Calculated properties

NaIn2AlTe4 [I222] | r2SCAN+rVV10 | density 5.39 g cm⁻³ | energy above the convex hull of competing phases 36 meV/atom | cohesion energy 3.11 eV per atom
rock salt rubidium fluoride | DFT-r2SCAN | density 3.88 g cm⁻³ | energy above the convex hull of competing phases -527 meV/atom | cohesion energy 3.68 eV per atom [experiment: density 3.844 g/cm³ (NaCl structure, 298 K, X-ray density, X-ray diffraction), cohesive energy 171 kcal/mol]
KPd3Bi4 [P-3m1] | r2SCAN+rVV10 | density 9.33 g cm⁻³ | energy above the convex hull of competing phases 35 meV/atom | cohesion energy 3.37 eV per atom | density of states at the Fermi level 0.42 per eV per atom
In3O6B [R3, no. 146] | DFT-r2SCAN | density 6.25 g cm⁻³ | energy above the convex hull of competing phases 273 meV/atom | cohesion energy 4.84 eV per atom